First-principles data

Ba3Ca4(0 0 1) [I4/mmm], 15.5 Å thick layer / PBEsol / γ_surf: 0.36 J m-2
In3Ru(1 0 0) [P42/mnm], 10.5 Å thick layer / PET-OMat-S (machine-learned potential) / γ_surf: 1.30 J m-2
LaNiCuGa [R3m], (11-20) surface, 4.2 Å film / HSE12s (remark: doubtful: it includes the strain energy of another functional's geometry) / γ_surf: 1.21 J m-2
MgN2V(11-20) [R-3m], 5.8 Å thick layer / SCAN+rVV10 (remark: doubtful: it includes the strain energy of another functional's geometry) / γ_surf: 2.31 J m-2
Sr2PtH6 [Cmce], (110) surface, 7.7 Å film / optB88-vdW (remark: doubtful: it includes the strain energy of another functional's geometry) / γ_surf: 0.81 J m-2
AsC2GeZr4(11-20) [P-6m2], 5.0 Å thick layer / r2SCAN+D3(BJ) / γ_surf: 2.31 J m-2
Au2CaIn2(1 0 0) [I4/mmm], 8.6 Å thick layer / HSE06 (remark: doubtful: it includes the strain energy of another functional's geometry) / γ_surf: 0.71 J m-2
Ni5Pt(1 1 0) [P4/mmm], 5.5 Å thick layer / r²SCAN / γ_surf: 2.35 J m-2
Pb2U(1 0 0) [Cmmm], 6.7 Å thick layer / SevenNet-0 (machine-learned potential) / γ_surf: 0.37 J m-2
Sc4O5 [I4/m], (001) surface, 8.6 Å film / r²SCAN / γ_surf: 1.06 J m-2
HfCuZn [P-62m], (10-10) surface, 5.8 Å film / r²SCAN / γ_surf: 2.33 J m-2
SrVZnF6 [P312], (11-20) surface, 8.1 Å film / r2SCAN+rVV10 (remark: doubtful: it includes the strain energy of another functional's geometry) / γ_surf: 0.80 J m-2